Au3Al2GaSe6 (C2/m) by rMS-RPBEl => formation energy per atom -0.39 eV atom⁻¹
TiRhAg2 (I4/mmm) by MACE-MPA-0 (machine-learned potential) => formation energy per atom -0.16 eV atom⁻¹
ScGaN2 (P4mm) by PET-OMat-S (machine-learned potential) => formation energy per atom -0.96 eV atom⁻¹
MnRuRhGe (F-43m) by RPA@PBEsol (remark: doubtful: it includes the strain energy of another functional's geometry) => formation energy per atom -0.41 eV atom⁻¹
LaMoN3 (Cmcm) by HSE06 hybrid DFT => formation energy per atom -0.86 eV atom⁻¹
P3S3O2 (I4/mmm) by MACE-MPA-0+D3(BJ) (machine-learned potential) => formation energy per atom -0.19 eV atom⁻¹
Y2MoNbSi2 (P-4m2) by r²SCAN+D3(BJ)-ATM => formation energy per atom -0.69 eV atom⁻¹
Hf2GaC (P63/mmc) by r2SCAN meta-GGA => formation energy per atom -0.87 eV atom⁻¹
MgCdS2 (P1) by r2SCAN meta-GGA => formation energy per atom -1.19 eV atom⁻¹
LaCuSb (P63/mmc) by HSE06 hybrid DFT => formation energy per atom -0.96 eV atom⁻¹
RbLiH2Cl4 (I422) by r2SCAN meta-GGA => formation energy per atom -1.27 eV atom⁻¹
ZnGePAs (I212121) by r²SCAN+SOC (remark: doubtful: it includes the strain energy of another functional's geometry) => formation energy per atom -0.25 eV atom⁻¹
Al4PAs2Sb (P-42m) by vdW-DF3-opt2 => formation energy per atom -0.43 eV atom⁻¹
TiMo3S6Te2 (P3m1) by BEEF-vdW => formation energy per atom -0.77 eV atom⁻¹
SnZr3SeTe7 (Pm) by DFT-LDA (remark: doubtful: it includes the strain energy of another functional's geometry) => formation energy per atom -0.69 eV atom⁻¹
Cd3BiI3 (Pm) by r2SCAN meta-GGA => formation energy per atom -0.55 eV atom⁻¹
MgCd3At8 (I-42m) by r²SCAN+D3(BJ) => formation energy per atom -0.88 eV atom⁻¹
AlB3SbAs3 (Pm) by r2SCAN meta-GGA => formation energy per atom 0.01 eV atom⁻¹
PdIn2 (I4/mcm) by SevenNet-l3i5 (machine-learned potential) => formation energy per atom -0.41 eV atom⁻¹
strontium orthosilicate (Sr2SiO4) (Fddd) by MACE-MPA-0 (machine-learned potential) => formation energy per atom -3.15 eV atom⁻¹; vs experimental value: Sr2SiO4 (phase not stated): formation enthalpy -2270.5 kJ/mol (298 K)
Mg7ZnO8 (Pmmm) by PBEsol+D3 (remark: doubtful: it includes the strain energy of another functional's geometry) => formation energy per atom -2.67 eV atom⁻¹
Sc4PS3 (Pm-3m) by r2SCAN meta-GGA => formation energy per atom -2.05 eV atom⁻¹
LiCuGa2O4 (P-6m2) by mBEEF => formation energy per atom -1.77 eV atom⁻¹
TaIrRhIn (I-4m2) by DFT-LDA => formation energy per atom -0.45 eV atom⁻¹